DFT results

NaPS$_2$ [R3m] was studied in PBEsol, where its mean electron mass equals 0.22 electron masses.
Within HSE06, In3P2As [P-3m1] (remark: doubtful: it includes the strain energy of another functional's geometry) is found to have an energy of formation of 0.0 eV per atom.
LaAgSeS [P3m1] was studied in rMS-RPBEl, where its mean electron mass equals 0.44 electron masses.
β-NiMn (+4.5% uniaxial strain parallel to [001]) was studied in r2SCAN, where its net moment equals 2.3 μB per atom.
Within PET-OMAD-S (machine-learned potential), CaCd$_2$Zn$_2$Te$_5$ [R3m] (remark: without LO-TO splitting) is found to have a top optical phonon of 230 cm⁻¹.
BaSrAuP [F$\bar{4}$3m] was studied in TM, where its calculated band gap equals 0.6 eV.
Ir5Ni [P4/mmm] (-2% biaxial strain in the (110) plane) was studied in BEEF-vdW, where its density of states within about 0.2 eV of the Fermi level equals 1.077 states/eV per atom, its energy relative to the unstrained cell equals 19.59 meV/atom and its mean in-plane stress, positive in tension equals -11.48 GPa.
Co$_2$Al$_2$PbSi [Imma] (in the Co$_2$Al$_2$SiGe lattice) was studied in MACE-MPA-0 (machine-learned potential), where its lowest optical phonon at the zone centre (negative if imaginary) equals 90.32 cm⁻¹.
Within r2SCAN, LaPd2Sn2 [C2/m] is found to have a mean distance from the La site to its 18 nearest neighbours of 3.601 Å.
Within r2SCAN+SOC, Mo$_3$NbN$_4$ [I4/mmm] is found to have a density of states within about 0.2 eV of the Fermi level of 0.688 states/eV per atom.
VTaRh$_6$ [P4/mmm] was studied in PET-MAD-S 1.6 (machine-learned potential) (remark: without LO-TO splitting), where its top optical phonon equals 243 cm⁻¹.
SnSi$_2$ [I$\bar{4}$m2] was studied in r2SCAN, where its volume equals 25 Å³ per atom.
rock-salt GaTe [Fm-3m] (-1% uniaxial strain along [111]) was studied in rMS-RPBEl, where its density of states within about 0.2 eV of the Fermi level equals 0.391 states/eV per atom, its mean Fermi velocity equals 11.70 10⁵ m/s, its energy relative to the unstrained cell equals 0.110 meV/atom and its uniaxial stress, positive in tension equals -0.214 GPa.
Hf$_4$Cr [I4/m] was studied in MACE-MPA-0 (machine-learned potential), where its volume equals 20 Å³ per atom.
Rb$_2$YSbTe$_4$ [P2/m] was studied in PET-MAD-S 1.6 (machine-learned potential), where its volume equals 38 Å³ per atom.
NaScTiPbO$_6$ [R3] was studied in LDA, where its volume equals 12 Å³ per atom.
Within r2SCAN, RuPdInGa [Pmmm] is found to have a resistivity at 300 K of 18 μΩ cm.
Within r2SCAN, WMoSi2C4 [P3m1] (-1% uniaxial strain along [0001]) is found to have a lowest optical phonon at the zone centre (negative if imaginary) of 83.51 cm⁻¹.
ordered SnS$_{0.25}$Se$_{0.75}$ [R$\bar{3}$m] (-3.6% [1$\bar{1}$00] uniaxial strain, lateral dimensions fixed) was studied in HSE06, where its energy relative to the unstrained cell equals 10.88 meV/atom and its uniaxial stress, positive in tension equals -3.790 GPa.
Si4As7N [R3] was studied in HSEsol, where its density of states within about 0.4 eV of the Fermi level equals 0.118 states/eV per atom.
Within r2SCAN, Ca$_3$La$_3$Al$_2$GaSi$_3$ [C2] is found to have a mean distance from Ga to its 2 nearest neighbours of 2.580 Å and a mean distance from Al to its 2 nearest neighbours of 2.564 Å.
ZnAl2SnSb4 [I-42m] was studied in r2SCAN, where its hole mass (harmonic mean over directions) equals 0.127 m_e.
Within r2SCAN+D3(BJ)-ATM, AuInS$_2$ [Pmn2$_1$] is found to have a volume of 25 Å³ per atom.
TiMoN2 [I41/amd] was studied in HSEsol, where its density of states within about 0.2 eV of the Fermi level equals 0.468 states/eV per atom.